First-principles data

When ZrSn<sub>2</sub>S<sub>4</sub>Se<sub>2</sub> (No. 12) is calculated with HSEsol, the theoretical E<sub>g</sub> is 1.1 eV.
We ran HSE on MgAu<sub>2</sub>SiTe<sub>4</sub> (No. 121) and found that its average volume per atom is 31 Å³/atom.
When Ag2VPO6 (C2/m) (-1% biaxial strain in the (100) plane) is calculated with GGA-PBEsol, the ΔE vs. the undeformed cell is 1.647 meV/atom and the direction-averaged in-plane stress σ<sub>ip</sub> (positive for tension) is -1.933 GPa.
We ran SCAN+rVV10 on CSe<sub>2</sub> (No. 64) (at a pressure of 0.5 GPa) and found that its average volume per atom is 27 Å³/atom.